Calculated properties

[hybrid DFT (HSE06)] Cl3 I1 In2 Rb1 Tl1 (Pm): effective mass of electrons = 0.51 m0
[DFT (r2SCAN)] La3Pt2NiZnSn2 (Amm2): cell volume per atom = 23 A^3/atom
[PET-OMat-S (machine-learned potential)] S8 Sc5 Y3 (R-3m), Bi incorporated on the Sc sublattice (site 1 of 3), 1 in 10: substitutional energy = 3.8 eV
[DFT-PBEsol] Ba1 Cu1 Se3 Sn1, (001) slab, about 9 Å thick (on the ordered crystal's own axes), with S for the outermost Se: electronic density of states near the Fermi level (within about 0.2 eV) = 0.599 states/eV per atom
[rVV10] MgTi5Ni6 (C2/m): electronic density of states near the Fermi level (within about 0.4 eV) = 1.079 states/eV per atom
[DFT-PBEsol] Bi2 O8 Ru1 Ti1 (Amm2): formation energy per atom = -1.6 eV atom⁻¹
[SevenNet-0 (machine-learned potential)] Ag1 Pt2 Y5 (Fmmm), Co incorporated on the Pt sublattice, 1 in 8: substitutional energy = 2.2 eV
[hybrid DFT (HSE06)] Al3 Ga1 Sb4 (Pm), Pb incorporated on the Ga sublattice, 1 in 4 (remark: doubtful: it includes the strain energy of another functional's geometry): substitutional energy = 1.4 eV